Calculations on a C atom (in C6H5CoO; bonded to O and Co, and to 3 W of the surface) of reacted CoCp(CO)2 (split into C6H5CoO (on W) and CO (on W)) on adsorbate-free W(110) (coverage 0.88 per nm²) with r2SCAN ΔSCF on r2SCAN+rVV10 geometries (remark: its lab check passed, but had no case like this; other products may be lower) yield a C 1s binding energy (referenced to the Fermi level, calibrated to one measured line) of 284.28 eV.